{"formula": "FrRbAs3", "sg": "Fmmm", "xc": "r2SCAN+rVV10 shifted to the HSE06 gap", "zero-frequency electronic refractive index": 2.72, "clamped-ion dielectric permittivity ε(∞)": 7.39, "long-wavelength refractive-index anisotropy": 0.846, "birefringence Δn at 589 nm": 1.138, "direct optical absorption onset E_onset at 1 μm⁻¹ [eV]": 1.13, "computed E_onset − Eg [eV]": 0.28}
{"formula": "TlGa2I3", "sg": "I4/mmm", "xc": "r2SCAN+rVV10 shifted to the HSE06 gap", "zero-frequency electronic refractive index": 2.65, "clamped-ion dielectric permittivity ε(∞)": 7.02, "index of refraction n for 589 nm light": 3.02, "long-wavelength refractive-index anisotropy": 0.022, "birefringence Δn at 589 nm": 0.018, "direct optical absorption onset E_onset at 1 μm⁻¹ [eV]": 2.22}
{"formula": "C16H13NO7Zn", "sg": "P-1", "xc": "r2SCAN+rVV10", "E above hull [meV per atom]": 160, "cohesive energy [eV atom⁻¹]": 5.20, "crystallographic density Dx [g/cm^3]": 1.88}
{"formula": "CsTl2CaCl5", "sg": "Immm, orthorhombic", "xc": "r2SCAN+rVV10", "mean atoms-in-molecules (AIM) charge on Cs [e]": 0.89, "mean atoms-in-molecules (AIM) charge on Tl [e]": 0.75, "mean atoms-in-molecules (AIM) charge on Ca [e]": 1.57, "mean atoms-in-molecules (AIM) charge on Cl [e]": -0.79}
{"formula": "Y3Ru2Rh", "sg": "P4/mmm, tetragonal", "xc": "DFT (r2SCAN)", "color coordinate L*": 72, "colour parameter a*": 4, "color parameter b*": 7, "chroma (C*ab)": 8}
{"formula": "Ca3Cu2Zn2Si4", "sg": "Immm", "xc": "DFT (r2SCAN)", "G-modulus [GPa]": 47.3, "elastic modulus (E) [GPa]": 117, "Poisson ratio": 0.24, "crystallographic density Dx [g/cm^3]": 3.94, "bulk modulus −V(∂P/∂V) [GPa]": 73.7, "universal anisotropy": 0.21}
{"formula": "Ba5Pb3Cl", "sg": "C2/m, monoclinic", "xc": "DFT (r2SCAN)", "ρλ product along the least favorable axis [×10⁻¹⁶ Ω m²]": 457}
{"formula": "RbScS2", "sg": "R-3m", "xc": "DFT (r2SCAN)", "bulk modulus K [GPa]": 52}
{"formula": "Hf3Fe2Ir", "sg": "P4/mmm, tetragonal", "xc": "DFT (r2SCAN)", "DOS at the Fermi level [per eV per atom]": 0.40}
{"formula": "Ba4Mn2O7", "sg": "Cmce, orthorhombic", "xc": "r2SCAN+U", "E above hull [meV per atom]": 0.0, "crystallographic density Dx [g/cm^3]": 6.04}
{"formula": "Ag3Zn12Ga", "sg": "P4/mmm, tetragonal", "xc": "DFT (r2SCAN)", "Drude plasma energy ħΩ_p [eV]": 8.54, "root-mean-square Fermi velocity [×10⁵ m/s]": 12.1, "ρλ [×10⁻¹⁶ Ω m²]": 8.76, "lowest Drude plasma frequency [eV]": 7.88, "largest principal plasma frequency [eV]": 8.85, "resistivity scaling figure of merit ρλ for the best axis [×10⁻¹⁶ Ω m²]": 8.04}
{"formula": "Hf2RuRh", "sg": "Fm-3m", "xc": "DFT (r2SCAN)", "wavelength of the dip in reflectivity [nm]": 450, "reflectance at the local minimum of the reflection spectrum [%]": 38}
{"formula": "Ca2NiPtZn", "sg": "Imm2, orthorhombic", "xc": "DFT (r2SCAN)", "wavelength of the dip in reflectivity [nm]": 450, "reflectance at the local minimum of the reflection spectrum [%]": 43}
{"formula": "BaAg2SnTe3Se", "sg": "P1, triclinic", "xc": "r2SCAN+rVV10", "ratio of bulk to shear moduli (K/G)": 2.41, "longitudinal elastic wave velocity (vl) [km s⁻¹]": 2.76, "transverse speed of sound [km s⁻¹]": 1.43, "mean acoustic wave velocity [km s⁻¹]": 1.60, "TD [K]": 150, "minimum lattice thermal conductivity [W/(m K)]": 0.31}
{"formula": "LiMnF4", "sg": "I41md, tetragonal", "xc": "r2SCAN+U", "site-resolved magnetic moment (Mn) [Bohr magnetons]": 3.29}
{"formula": "Zr9Al4O3", "sg": "P63/mmc", "xc": "DFT (r2SCAN)", "imaginary part of the interband dielectric function at 0.5 eV": 42, "imaginary part of the interband dielectric function at 0.75 eV": 42, "imaginary part of the interband dielectric function at 1 eV": 33, "imaginary part of the interband dielectric function at 1.25 eV": 30, "imaginary part of the interband dielectric function at 1.5 eV": 28, "imaginary part of the interband dielectric function at 2 eV": 22}